[PBEsol ΔSCF on r2SCAN+rVV10 geometries] hydroxylated monoclinic ZrO2 (-111) facet with 4.5 μ-OH groups per nm², N atom (in C7H12HfNO; bonded to 2 C and Hf, and to Zr of the surface) of the adsorbed product of the step O-Hf(C5H5)(NMe2)2* + H2O → O-Hf(C5H5)(NMe2)(OH)* + HNMe2 (earlier: HfCp(NMe2)3 binds at O-H and loses NMe2 as HNMe2), coverage = 0.75/nm2 (remark: its lab check passed, but had no case like this; the product may have lower forms): N 1s XPS peak position on a binding-energy scale zeroed at the adsorbate-free surface's vacuum level and calibrated with one measured line = 403.07 eV
[r2SCAN+rVV10] isolated slab with 8 metal-atom layers built from bulk ferroelectric Pca21 Hf0.5Zr0.5O2 in the (110) orientation, polar axis along c, alternating Hf/Zr layers, 3 extra O per 37 Å² on each face, bound as peroxide (remark: not checked against measurements): cation layer 1–2 spacing change vs. bulk (layer 1 on the higher-E_vac side) = 5.9 %, cation layer 2–3 spacing change vs. bulk (layer 1 on the higher-E_vac side) = -2.2 %, cation layer 3–4 spacing change vs. bulk (layer 1 on the higher-E_vac side) = 2.2 %, cation layer 4–5 spacing change vs. bulk (layer 1 on the higher-E_vac side) = -1.0 %, cation layer 5–6 spacing change vs. bulk (layer 1 on the higher-E_vac side) = 1.6 %, cation layer 6–7 spacing change vs. bulk (layer 1 on the higher-E_vac side) = -2.1 %
[HSE06 ΔSCF] a-Al2O3 on a-SiO2, Al atom (bonded to 4 O at 1.76 to 1.91 Å and 1 F at 2.02 Å; bonded to the added F; 2.0 Å into the amorphous Al2O3 from the interface) at an O vacancy with added F (charge +1; 0.3 Å into the amorphous Al2O3 from the interface) in a stack (remark: atoms' shifts narrowly missed their lab check; one small model of the interface; includes a wider rearrangement of the stack; the frozen core made Al's shifts 12% off in test molecules): Al 2p core-electron binding energy shift (ΔCEBE), zeroed at the interior average of the amorphous Al2O3 film without the defect = 1.00 eV
[r2SCAN+rVV10//rev-vdW-DF2] reaction 4 Cu(s) + O2(g) → 2 Cu2O(s) (remark: not checked against measurements): reaction energy without zero-point or thermal corrections = -2.95 eV, Gibbs free energy of reaction at 200 °C and 1 bar partial pressure of each gas = -2.21 eV, Gibbs free energy of reaction at 300 °C and 1 bar partial pressure of each gas = -2.06 eV, Gibbs free energy of reaction at 400 °C and 1 bar partial pressure of each gas = -1.92 eV
[LC-ωPBE-D3(BJ)/SMD//B3LYP-D4] the aqueous cleavage of the Si-O bond of Si(CH2NH2)(OH)2-OSiH3 (a cluster model of a low-k film or a silane's monolayer) by OH⁻, 3 further explicit waters, etchant at 1 mol/L, associative path (remark: this method missed its lab check; the change with temperature is unreliable): log10 of the per-bond transition state theory rate in s⁻¹ at 80 °C in 1 M etchant = 3.2
[r2SCAN+rVV10] Sn_4 cluster on the clean GaN(10-10) surface, before reaction with the surface (remark: this method missed its lab check): energy of the heaped or upright form less the flat-lying form = 1.43 eV
[DFT (r2SCAN)] TiC [Fm-3m], interstitial Mn diffusion: net atomic charge of Mn from Bader analysis, lowest-energy state = 0.66 e, Mn magnetic moment in the lowest-energy configuration = 1.77 μ_B, relaxation volume in the lowest-energy state = 19.4 Å³, shortest Mn-C distance in the lowest-energy state = 1.86 Å, shortest Mn-Ti distance in the lowest-energy state = 2.24 Å
[r2SCAN+rVV10] clean AlAs(110), gain peak (mostly the antisymmetric C-H stretch of CH3 bonded to C; the 3rd highest in wavenumber of 3 such) in the infrared difference spectrum (after less before, reacting groups only, field normal to the surface, 20 cm-1 line width) of the step AsH2C(CH3)3(g) → AsHC(CH3)3* + H* (at two bonded surface atoms (bare Al and bare As)), slab model with a cell area of 1.4 nm² (remark: the product may have lower forms): vibrational frequency in the harmonic approximation = 3037 cm⁻¹
[r2SCAN ΔSCF on HSE06 geometries] pseudomorphic Al0.25Ga0.75N on GaN(0001), Ga atom (bonded to 4 N at 1.89 to 2.33 Å and 1 H at 1.94 Å; bonded to the added H; 1.7 Å into the Al0.25Ga0.75N from the interface at the N face (000-1) of GaN) at interstitial H (charge +1; 0.2 Å into the GaN from the interface at the N face (000-1) of GaN) in a stack (remark: atoms' shifts narrowly missed their lab check; one small model of the interface; the alloy is an ordered stand-in; includes this model's interface dipole): Ga 2p BE shift (reference: mean line position inside defect-free GaN) = 1.13 eV
[ωB97M-V/C-PCM//B3LYP-D4] formation of H2O and GeH2(OH)(OSnH3) from H2O2 and GeH2(OH)(SnH3) in aqueous solution, solutes in molecular (undissociated) form, 1 M in pure water, implicit solvation only (remark: checked against only a few measurements): free-energy change ΔG from reactants to products at 25 °C = -353.1 kJ mol⁻¹
[PBEsol on HSE06 geometries] cubic Y2O3 [Ia-3], point defect F(O), charge 0, spin 1/2, about C1 symmetry, nucleus: Y with 6 O at 2.24 to 2.37 Å, 3.72 Å from the atom with the most spin (remark: this charge is never the stable one): site spin magnetisation (Voronoi-cell integration) = 0.114 electrons
[RPBE-D3//r2SCAN+rVV10] adsorption structure of F2 on bare, non-hydroxylated α-Al2O3(0001), coverage 0.73 per nm², reacted: split into 2 × F (on Al), 1 F-F bond opened (remark: not checked against measurements; the gap nearly closes, so it's sensitive to the cell and method): reactive chemisorption energy, gas-phase reference (negative = exothermic) = -5.10 eV